Simulation summary

We ran DFT-HSE06 on B on C's site next to N on C's site in 3C-SiC in F-43m (3C polytype, charge +1, spin 1/2, about Cs symmetry, nucleus: Si with 2 C at 1.87 Å, 1 B at 1.91 Å and 1 N at 1.92 Å, 1.91 Å from the atom with the most spin) (remark: the isotropic part lacks core polarization) and found that its eigenvalue of A(²⁹Si) closest to zero is 24.1 MHz, its intermediate-magnitude principal value of the ²⁹Si hyperfine tensor is 24.5 MHz and its ²⁹Si HF tensor principal value Aii (largest in magnitude) is 25.5 MHz.